DFT results

* AlZnCuNi(110) (F-43m), film 8.2 angstroms in thickness: DFT-PBEsol γ<sub>surf</sub> 1.6 J m⁻²
* Cu<sub>2</sub>RuTa(100) (I4/mmm), film 9.1 angstroms in thickness: DFT-HSE06 (remark: doubtful: it includes the strain energy of another functional's geometry) γ<sub>surf</sub> 2.6 J m⁻²
* Ga<sub>2</sub>CuBa(001) (Cmcm), film 10.6 angstroms in thickness: HSE12s (remark: doubtful: it includes the strain energy of another functional's geometry) γ<sub>surf</sub> 0.9 J m⁻²
* Nb<sub>3</sub>Ti<sub>2</sub>N<sub>5</sub>(001) (C2/m), film 9.7 angstroms in thickness: PET-MAD-S 1.6 (machine-learned potential) γ<sub>surf</sub> 1.9 J m⁻²